DFT results

Compound & Case & Theory & Remark & Hirshfeld moment on Cd [Bohr magnetons] & net spin moment [Bohr magnetons] \\
\hline
single Cd atom on free-standing ML 1T-HfSe$_2$ with a top-bottom Se vacancy pair at the shortest possible separation & at the lowest-energy site & r2SCAN+rVV10 & the spin state depends on the k-mesh & 0.09 & 0.0 \\